Computed values

Within HSE, monoclinic Ge$_2$S$_3$SeSn$_2$ [Cm] (+2% (001) biaxial strain) is found to have a calculated E$_{gap}$ of 0.20 eV.
tetragonal Co$_2$CuNiZr$_8$ [P422] was studied in HSE03, where its calculated E$_{gap}$ equals 0.00 eV.